Q: What does DD-r2SCAN give for substitutional Si on the Zr site in monoclinic zirconium dioxide (total spin moment of 1 μB in the -1 charge state and 0 μB in the -2 charge state) (remark: a lower electronic state was found; the host also self-traps holes; such values missed their lab check)?
A: The full width at half maximum of the emission band at 0 K for hole capture at charge -2 is 0.65 eV.

Task: estimate the GGA-PBEsol result for randomly placed interstitial H atoms in Co in P63/mmc (6.2 per 100 lattice sites, begun with parallel moments).
Answer: atomic RMSD from ideal lattice sites 0.03 Å, largest principal strain against the perfect crystal at equal volume (in any cell, uncertain by up to 2 points) 0.2 % and mean coordination number (CN) of an interstitial with Co atoms 6

Task: estimate the r²SCAN result for polar Pca2₁ Hf0.5Zr0.5O2 with cation-site Gd and anion-site F fractions of 6.25% and 3.12% respectively (all stresses relaxed to zero, one SQS model Hf15Zr15Gd2O62F2, homogeneous (not domain-wall) switching with polar and spacer layers swapped) (remark: not checked against measurements).
Answer: ΔEsw (switching barrier) 69.5 meV per formula unit, ΔE(reversed − initial), same dopant site occupancy 34.6 meV per formula unit and half of the polarisation reversal 2P_s along the c-axis 48.8 μC cm⁻²

Q: What does GGA-PBEsol give for a Si vacancy in Ru2Si in #62 (remark: not checked against measurements; its lowest form is Ru vacancy plus Ru on Si's site)?
A: The binding energy Eb (Ru vacancy and Ru on Si's site, isolated defects minus complex) is 0.28 eV.

Task: estimate the optB88-vdW//rev-vdW-DF2 result for the bond scission of adsorbed BF3 that gives BF2* and F* on iridium (111) (remark: the same calculation in rev-vdW-DF2 missed its lab check).
Answer: activation energy (Ea) relative to the adsorbed reactant state 0.83 eV and transition-state energy referenced to the vapor-phase reactant 0.55 eV

Q: What does HSE06 on r2SCAN geometries give for an O atom (bonded to 1 In, 1 Ga and 1 Zn; 2.63 Å from the defect) at interstitial H (charge -1; as a hydroxyl; nearest metals Ga at 2.4 Å, In at 2.6 Å, Zn at 2.9 Å, Ga at 3.1 Å and Ga at 3.3 Å) in amorphous In-Ga-Zn-O (In:Ga:Zn = 1:1:2) (remark: such values missed their lab check; a learned potential made the glass; metals trap two of the electrons, and in HSE06 such forms are almost never as stable as charge +1; includes a lasting rearrangement of the glass)?
A: The ¹⁷O quadrupole coupling constant (C_Q) is 6.16 MHz.

Q: What does r2SCAN ΔSCF on r2SCAN+rVV10 geometries give for an O atom (in a molecule with no bond to the surface; bonded to C and Si; accepting an H bond from O; one of 2 alike) of intact adsorbed SiPh(OMe)3 on amorphous SiO2 with 4.1 OH per nm² (coverage 0.69 per nm²) (remark: not checked against measurements; one small patch, and a learned potential made the glass; the surface is metastable, as it has a lower form)?
A: The core-level O 1s binding-energy shift (relative to O bonded to C and Si in gaseous SiPh(OMe)3) is 0.48 eV, the initial-state part of the O 1s shift (relative to O bonded to C and Si in gaseous SiPh(OMe)3) is 1.25 eV and the final-state (screening) part of the O 1s shift (relative to O bonded to C and Si in gaseous SiPh(OMe)3) is -0.77 eV.

Q: What does r2SCAN with HSE06 band edges give for substitutional Hf on the W site in tungsten(VI) oxide (WO3) in #14 (remark: such peaks were too low in GaN)?
A: The vertical emission energy for radiative electron capture by the -1 state is 0.98 eV.

Q: What does a collision-limit estimate on ωB97M(2)//PBE0-D3(BJ) give for the gas-phase reaction ZnCl(O2CH) → ZnCl + O2CH (remark: not checked against measurements)?
A: The upper limit of log10 k∞ (k∞ in s⁻¹) at 200 °C is -29.3, the upper limit of log10 k∞ (k∞ in s⁻¹) at 300 °C is -21.0 and the upper limit of log10 k∞ (k∞ in s⁻¹) at 400 °C is -15.1.

Task: estimate the r²SCAN result for a free-standing 1.02 nm diameter [100] nanowire of NbAs in I41md (16 atoms per repeat, as Nb8As8, 300 K, current along the wire, by projection on atomic spheres) (remark: partly reconstructed from the ideal cut; magnetic here, unlike the bulk, perhaps spuriously).
Answer: G_undercoordinated/G_total (ballistic) 70.0 %

Q: What does r2SCAN on r2SCAN+rVV10 geometries give for a C atom (bonded to N and 3 C; C-N 1.49 Å, C-C 1.53 Å) of intact adsorbed SiH2(NHtBu)2 on clean CoSi2(111) surface with Si–Co–Si trilayer termination (adsorption density 0.91 nm⁻²) (remark: at best metastable, as a reacted form is lower)?
A: The Bader charge on C in the ground state is 0.43 e.

Task: estimate the scalar-relativistic r2SCAN result for a free pair of neutral helium and lanthanum atoms (best candidate found for the electronic ground state).
Answer: highest occupied molecular orbital (HOMO) energy at r = 1.4 Å -3.11 eV, highest occupied molecular orbital (HOMO) energy at r = 1.5 Å -3.07 eV, highest occupied molecular orbital (HOMO) energy at r = 1.6 Å -3.05 eV, highest occupied molecular orbital (HOMO) energy at r = 1.8 Å -3.02 eV, highest occupied molecular orbital (HOMO) energy at r = 2 Å -3.00 eV and highest occupied molecular orbital (HOMO) energy at r = 2.2 Å -2.99 eV

Task: estimate the r2SCAN+rVV10 result for layered hexagonal (held flat) GaN with Zn on 33.3% of the cation sites and Ta on 16.7% of the cation sites (stress-free, one quasi-random Ga24Zn16Ta8N48 cell) (remark: not checked against measurements).
Answer: E − Ewz 209.5 meV per formula unit

Task: estimate the DD-PBE0 on HSE06 geometries result for N on O's site next to a vacancy of O in alpha-Al2O3 in R-3c (charge 0, spin 1/2, about C1 symmetry).
Answer: total aluminum spin population 0.67 electrons, total nitrogen spin population 0.06 electrons and total oxygen spin population 0.27 electrons

Q: What does r2SCAN-D4//ωB97M-V give for the gas-phase reaction Ru(CH2CHCH2)2(cod) → RuH(CH2CHCH2)(cod) + CH2CCH2 (cod: 1,5-cyclooctadiene) (remark: the same calculation in ωB97M-V missed its lab check on main-group barriers; the saddle lies below the separated products; a bond opens before this saddle, over an unknown barrier)?
A: The activation enthalpy at 298 K (one step) is 132.9 kJ mol⁻¹.

Q: What does r2SCAN+rVV10 give for bis(cyclopentadienyl)dimethylhafnium adsorbed on a full inhibitor layer of acetylacetone (enol) (bound by Hacac + OH* → C5H7O2* + H2O; 3.3 per nm²) on non-crystalline HfO2 with 6.7 surface OH groups per square nanometer (in-plane cell area 1.19 nm²) (remark: not checked against measurements; one patch of a glass that a learned potential made)?
A: The E_ads of the molecule (negative = bound) is -0.64 eV.

Task: estimate the HISS result for V_O + N near the interface of a-Al2O3 on a-In3GaZn2O8 (d_int = 5.2 Å (in a-Al2O3, from interface #1)) (remark: one site in one model; not checked against measurements).
Answer: E_bind of N (isolated-atom reference, positive = stable against loss of the atom), same charge +1 with and without the atom 4.59 eV and E_bind of N (isolated-atom reference, positive = stable against loss of the atom), same charge 0 with and without the atom 6.51 eV

Task: estimate the LAK on r2SCAN geometries result for an O atom (bonded to 2 Ga and 1 Zn; 2.80 Å from the defect) at an O vacancy holding one H (charge +1; as H on metal; the missing O was bonded to 1 In, 1 Ga and 2 Zn; nearest metals Ga at 1.7 Å, In at 2.2 Å, Zn at 2.9 Å, Zn at 3.0 Å and Zn at 3.0 Å) in amorphous In-Ga-Zn-O (In:Ga:Zn = 3:1:2) (remark: such values missed their lab check; a learned potential made the glass; includes a lasting rearrangement of the glass).
Answer: ¹⁷O quadrupole coupling constant (C_Q) 4.01 MHz

Task: estimate the LAK + Boltzmann transport with a constant mean free path result for YNi2P2 in #139 (after r2SCAN structural relaxation) (remark: the same calculation in r2SCAN missed its lab check).
Answer: nH(295 K) from the magnitude of the mean Hall coefficient 2.15 ×10²² cm⁻³ and ratio of Hall mobility to mean free path (in nm) at 295 K 1.85 cm2/V·s

Q: What does CCSD(T)//ωB97X-D3(BJ) give for the gas-phase dissociative electron attachment e⁻ + RuHCl → RuCl⁻ + H (remark: not checked against measurements; a ground state's spin is unsure)?
A: The thermodynamic threshold energy at 0 K is 0.95 eV.

Q: What does PBE0-D3(BJ)/SMD//B3LYP-D4 give for Si–Si bond scission by H2F3⁻ in water for the silicon model cluster SiH2(SiH3)–SiH3 (3 added explicit waters, c(etchant) = 1 mol/L, along the associative path) (remark: this method missed its lab check)?
A: The free energy of the pre-reaction complex with respect to the isolated reactants at 25 °C is 30.3 kJ mol⁻¹, the free energy of TS1 with respect to the isolated reactants at 25 °C (Si–F formation with 2 H transfers) is 73.6 kJ mol⁻¹, the ΔG(separated reactants → intermediate adduct) at 25 °C is 68.4 kJ mol⁻¹, the G(TS2) − G(separated reactants) for Si–Si breaking with 2 H transfers at 25 °C is 107.0 kJ mol⁻¹ and the relative free energy of the product complex (PC) at 25 °C, with the sum of the isolated reactants set to zero is -28.9 kJ mol⁻¹.

Task: estimate the r²SCAN result for an In atom (bonded to 5 O; 3.38 Å from the defect) at an O vacancy (charge 0; the missing O was bonded to 2 In and 1 Ga; nearest metals In at 1.5 Å, Ga at 1.9 Å, Zn at 3.0 Å, In at 3.1 Å and Ga at 3.4 Å) in amorphous InGaZnO4 of low density (4.75 g/cm³) (remark: such values missed their lab check, which had only other elements; a learned potential made the glass; includes a lasting rearrangement of the glass).
Answer: ¹¹⁵In nuclear quadrupole coupling constant (C_Q) -92 MHz and EFG asymmetry parameter η 0.46

Task: estimate the HSE result for substitutional Ge on the Hf site in HZO (HfZrO4) in #7 (polar orthorhombic phase, Hf and Zr in alternate (001) planes, charge +1, spin 1/2, about C1 symmetry, nucleus: Zr with 7 O at 2.01 to 2.39 Å, 2.39 Å from the atom with the most spin).
Answer: CQ(⁹¹Zr) -51.7 MHz, EFG asymmetry parameter η 0.37, net unpaired spin inside the atomic Voronoi polyhedron -0.006 electrons, site-projected net spin of s character (PAW sphere) -0.001 electrons and integrated d spin density inside the atomic PAW sphere -0.004 electrons

Task: estimate the r2SCAN-D4//ωB97X-D3(BJ) result for the gas-phase reaction Hf(CH3)2Cp2 + Si(NH2)4 → Hf(NHSi(NH2)3)(CH3)2Cp + CpH (second reactant: a molecular model of an amino group; surface modeled: silicon nitride) (remark: not checked against measurements; the new group bends back onto the metal, which a surface may not allow).
Answer: ΔHr(T = 298 K) 38.5 kJ mol⁻¹